Formula; System; Theory; Remark; Co 2p3/2 binding energy shift relative to the substrate peak [eV]; Initial-state Co 2p3/2 chemical shift referenced to the substrate signal [eV]; Final-state component of the Co 2p3/2 CLS (referenced to the substrate line) [eV]
bare Co(0001); "surface Co atom (bonded to H and 9 Co; level with the adsorbate-free surface's top heavy atom; one of 3 alike) beside reacted AlHMe2 (split into CH3Al (on Co), H (on Co) and CH3 (on Co)), coverage 1.19 per nm²"; r2SCAN ΔSCF on r2SCAN+rVV10 geometries; "its lab check passed, but had no case like this; other products may be lower; about the mean of a spin-split line"; -0.06; -0.06; 0.00